First-principles data

HSE06 hybrid DFT gives a substitutionally disordered alloy of BaSrSiO$_{4}$ (#62) (remark: The cell didn't keep the structure that is given, since the atoms of one kind of site moved 0.28 Å together, so its values are those of a distorted form) a calculated band gap with spin-orbit coupling of 6.33 eV.

r²SCAN+rVV10 with HSE06 band edges gives iron at the hafnium position in hafnium disulfide (HfS$_{2}$) (#166) (in the growth limit that most favours this defect) a formation energy with Fermi level in mid gap of 1.49 eV.